First-principles data

r2SCAN+D4 predicts that tetragonal BiClO (P4/nmm) has a rigidity modulus of 33 GPa and a Young's modulus E of 82 GPa.
HSE06 predicts that KO₂Y (R3̄m) has a calculated E_g of 5.6 eV.
r2SCAN gives C₂TaZr (Fd3̄m) a D_calc of 10.26 g/cm³, a ΔE vs. competing phases of -18 meV/atom, a cohesive energy per atom of 8.12 eV atom⁻¹ and a DOS at E_F of 0.27 per eV per atom.
r2SCAN gives Li2CaO2 (P-3m1) a formation energy per atom of -2.5 eV atom⁻¹.
r2SCAN+rVV10 gives Rb2InGaTe4 (I-42m) a rigidity modulus of 13 GPa and a Young's modulus E of 33 GPa.
evGW0 from r2SCAN gives Ba₃Ge₄Te (I4/mcm) a lowest direct quasiparticle bandgap at the evGW₀ level of 1.20 eV.
r2SCAN+rVV10 predicts that Bi₂C₂KNa₂O₁₃RbSi₂ (P1̄) has a formation energy per atom of -2.1 eV atom⁻¹.
r2SCAN+rVV10 gives CrVSbO8 (C2221) a net spin moment of 0.0 μB per atom.
r2SCAN+U gives Al₂O₄V (Pmma) a B_0 of 203 GPa.
r2SCAN predicts that CsIr₃O₆ (P6₃/m) has a B_0 of 60 GPa.
r2SCAN+rVV10 gives the (011̄2) facet of B₄In₃O₁₂Tl (R3̄c) a semilocal IP of 7.53 eV and an EA (semi-local DFT) of 4.79 eV.
r2SCAN+rVV10 gives the (001) facet of F₂K₂O₁₁Sr₃Ti₄ (I4/mmm) an ionisation energy of 3.7 eV.
r2SCAN+U predicts that zinc-blende CoO (F4̄3m) has a maximum local magnetic moment of 2.44 μB, a μ_0M of 0.00 T and an energy of the lowest non-ferromagnetic order relative to the ferromagnetic state of -90 meV per magnetic atom. In experiments on CoO (NaCl type), the ordered moment is 3.8 μB (for Co, low temperature, type 2 structure, moment 11.5 deg from [001], neutron diffraction).
r2SCAN+D4 predicts that the (101̄4) facet of Bi₂CuSb₂ (R3̄m) has an E_vac − E_F of 4.0 eV.
DD-RSH-CAM with spin-orbit coupling gives Li₂Sn₂SrTe₄ (R3̄m) a calculated E_g of 1.6 eV.
r2SCAN predicts that F₁₅KTa₂Zn₂ (R3̄c) has a rigidity modulus of 10 GPa and a Young's modulus E of 26 GPa.
r2SCAN gives KTiW3Si8N16 (Amm2) a D_calc of 5.13 g/cm³, a ΔE vs. competing phases of 15 meV/atom, a cohesive energy per atom of 6.10 eV atom⁻¹ and a DOS at E_F of 0.14 per eV per atom.
r2SCAN+rVV10 predicts that the (111) facet of Al₂Ge₂SrTe₃Y₂ (Cm) has a surface energy γ of 0.7 J/m2.
HSE06 predicts that Cl₆Mg₂Sr (P3̄1m) has a calculated E_g of 6.8 eV.
r2SCAN predicts that the (100) facet of Sb₂Si₂Ti₅ (Cmce) has a surface energy γ of 0.8 J/m2.
r2SCAN gives Cs2In2O3(O2) (C2) a V/N of 21 Å3/atom.
r2SCAN gives Li3Ti8N12 (Cmmm) a rigidity modulus of 137 GPa and a Young's modulus E of 339 GPa.
r2SCAN gives the (110) facet of Bi₂Co₂ScV (I4̄2d) (NSP calculation) a surface energy γ of 1.4 J/m2.
r2SCAN gives Hf₂NTi (P6₃/mmc) (remark: the magnetic order is undecided) a maximum local magnetic moment of 0.20 μB, a μ_0M of 0.00 T, a Fermi-level spin polarization magnitude of 0.00 % and an energy of the lowest non-ferromagnetic order relative to the ferromagnetic state of -1 meV per magnetic atom.
r2SCAN gives a neutral Fe vacancy in FeGe₂La (P1̄) a M_tot(with vacancy) − M_tot(pristine) of 2.59 μB.
r2SCAN+U predicts that perovskite CrInO₃ has a formation energy per atom of -2.1 eV atom⁻¹.
r2SCAN predicts that Cu₄MnO₂ (R3̄) (elements: metals) has a lowest energy change on exchanging the positions of two dissimilar atoms of 0.84 eV.
r2SCAN+rVV10 gives the (112̄0) facet of Ca₅SSe₃Te (R3m) a surface energy γ of 1.0 J/m2.
r2SCAN+rVV10 gives the (001) facet of F₇In₂Tl (C2/m) a surface energy γ of 0.5 J/m2.
r2SCAN gives BCLi (I4₁md) a D_calc of 2.43 g/cm³, a ΔE vs. competing phases of 398 meV/atom, a cohesive energy per atom of 5.17 eV atom⁻¹ and a DOS at E_F of 0.12 per eV per atom.
r2SCAN gives the (100) facet of AcSn₃ (I4/mmm) an E_vac − E_F of 3.8 eV.
BEEF-vdW, on RPBE's structures predicts that the (021) facet of Cu₂GeNi (Pmmn) (slab: large) has a H adsorption energy (BEEF-vdW) of -0.25 eV, a S adsorption energy (BEEF-vdW) of -1.32 eV and a BEEF-vdW adsorption energy of H relative to that of S of 1.07 eV.